Calculated properties

Formula; Case; Theory; Remark; Work function φ [eV]
V₂O₂ClBr; sheet; DFT (PBE); doubtful; 5.02
tantalum diselenide; sheet; vdW-DF2; -; 5.69
VMoSe4; sheet; vdW-DF-cx; -; 5.51
Zr2Sn2SSe7; sheet, +1.2% uniaxial strain in its plane, at right angles to a shortest lattice vector; DFT (PBEsol); -; 5.88